First-principles data

[vdW-DF2] ikunolite (Bi4S3), substitutional Te on the S site (6-fold site), substituted fraction x = 1/12 (remark: doubtful: it includes the strain energy of another functional's geometry): substitution energy E_sub = 1.12 eV
[PET-OMat-S (machine-learned potential)] BiO4Te in P1, substitutional Sb on the Bi site (site 3 of 3), substituted fraction x = 1/8: substitution energy E_sub = -0.05 eV
[r²SCAN+rVV10] Ir2Si in Pnma, substitutional Mn on the Si site, substituted fraction x = 1/8: substitution energy E_sub = 0.99 eV
[WC] CdHgSeTe in P3m1, substitutional Cl on the Se site (site 1 of 3), substituted fraction x = 1/9 (remark: doubtful: it includes the strain energy of another functional's geometry): substitution energy E_sub = 0.19 eV
[DFT (r2SCAN)] Ba3Pt4Sn4 in I-42m, La substituting for Ba, 1 in 9: substitution energy E_sub = -0.35 eV
[DFT (r2SCAN)] KNaTl2Br4 in P2/m, Cd substituting for Tl (site 1 of 2), 1 in 8: substitution energy E_sub = 1.55 eV
[DFT-PBEsol] WB in C2/c, Cd substituting for W, 1 in 14: substitution energy E_sub = 3.55 eV
[r²SCAN+D3(BJ)-ATM] Al2Te2ClI in Cm, Ti substituting for Al (next to 1 Cl), 1 in 12: substitution energy E_sub = -0.10 eV
[rev-vdW-DF2] Pt3Si2Sr in P63/mmc, substitutional Au on the Pt site (7-fold site), substituted fraction x = 1/18 (remark: doubtful: it includes the strain energy of another functional's geometry): substitution energy E_sub = 0.98 eV
[SOGGA] VCo2Ga3 in P4/mmm, Hg substituting for Ga (13-fold site), 1 in 12 (remark: doubtful: it includes the strain energy of another functional's geometry): substitution energy E_sub = 1.42 eV
[r²SCAN+SOC] Chevrel phase CaMo6S8, substitutional Se on the S site (next to 1 Ca and 3 Mo), substituted fraction x = 1/16 (remark: doubtful: it includes the strain energy of another functional's geometry): substitution energy E_sub = 0.64 eV
[hybrid DFT (HSE06)] S4Sc3 in P-1, substitutional Br on the S site (5-fold site), substituted fraction x = 1/16: substitution energy E_sub = 1.66 eV
[DFT (r2SCAN)] Gd4Sb3 in I-43d, substitutional Sr on the Gd site, substituted fraction x = 1/16 (remark: doubtful: it includes the strain energy of another functional's geometry): substitution energy E_sub = 0.22 eV
[DFT (r2SCAN)] Ta15W in Pm-3m, substitutional Zr on the Ta site (site 1 of 4), substituted fraction x = 1/30: substitution energy E_sub = 0.50 eV
[PET-OMat-S+D3(BJ) (machine-learned potential)] CsFeLiS2 in Cmme, substitutional Br on the S site, substituted fraction x = 1/12: substitution energy E_sub = 0.28 eV
[DFT-PBEsol] InPt7 in Fm-3m, substitutional Ag on the In site, substituted fraction x = 1/4 (remark: doubtful): substitution energy E_sub = 1.18 eV
[DFT (r2SCAN)] Ag2AuCa4 in R-3m, substitutional Pt on the Ag site, substituted fraction x = 1/8: substitution energy E_sub = -1.71 eV
[PET-OMAD-S (machine-learned potential)] Sc5Te8 in C2/m, substitutional Se on the Te site (site 2 of 3), substituted fraction x = 1/16: substitution energy E_sub = -0.71 eV
[optB88-vdW] Ge3Si2Sn2 in Cm, substitutional P on the Si site (site 2 of 4), substituted fraction x = 1/12 (remark: doubtful: it includes the strain energy of another functional's geometry): substitution energy E_sub = 0.04 eV
[MACE-MPA-0 (machine-learned potential)] BeCdSe2 in I-42d, substitutional Mg on the Be site, substituted fraction x = 1/8: substitution energy E_sub = -0.86 eV
[hybrid DFT (HSE06)] Ba2H6LiNa in P4/mmm, substitutional Mg on the Na site, substituted fraction x = 1/4 (remark: doubtful: it includes the strain energy of another functional's geometry): substitution energy E_sub = 0.20 eV
[optB88-vdW] chalcopyrite copper aluminum diselenide in I-42d, substitutional Pd on the Cu site, substituted fraction x = 1/16 (remark: doubtful: it includes the strain energy of another functional's geometry): substitution energy E_sub = 1.02 eV
[DFT (r2SCAN)] Cs2KIrO6 in Fm-3m, F substituting for O, 1 in 24 (remark: doubtful: the cells may be in different spin or electronic states, so their differences needn't come from the stated change): substitution energy E_sub = -3.35 eV
[DFT (r2SCAN)] In5S8 in I-4m2, Cd substituting for In (4-fold site), 1 in 10: substitution energy E_sub = 1.24 eV
[DFT-PBEsol] In3GaAl4N8 in P3m1, O substituting for N (site 2 of 8), 1 in 32 (remark: doubtful): substitution energy E_sub = -1.85 eV
[DFT-PBEsol] NaAg2Cl3 in I4/mmm, I substituting for Cl (next to 5 Ag and 1 Na), 1 in 15: substitution energy E_sub = 0.37 eV
[DFT-PBEsol] lead dioxide in Pnma, substitutional Y on the Pb site, substituted fraction x = 1/8: substitution energy E_sub = -5.31 eV
[hybrid DFT (HSE06)] orthorhombic beryllium silicon nitride in Pna21, substitutional Co on the Si site, substituted fraction x = 1/8 (remark: doubtful: the cell isn't fully relaxed): substitution energy E_sub = 5.98 eV
[r²SCAN+D3(BJ)-ATM] IrGa4Al in I4/mcm, Si substituting for Ga, 1 in 16 (remark: doubtful: it includes the strain energy of another functional's geometry): substitution energy E_sub = 0.04 eV
[PET-OMat-S+D3(BJ) (machine-learned potential)] ordered KTe0.5S1.5 in P21/c, substitutional Nb on the Te site, substituted fraction x = 1/4: substitution energy E_sub = -2.20 eV
[DFT (r2SCAN)] fluorite-type PtSn2, substitutional Ge on the Pt site, substituted fraction x = 1/8 (remark: doubtful): substitution energy E_sub = 2.88 eV
[hybrid DFT (HSE06)] Ga3Mg3Pd2Rh in P-62m, substitutional Sn on the Mg site, substituted fraction x = 1/9: substitution energy E_sub = 0.35 eV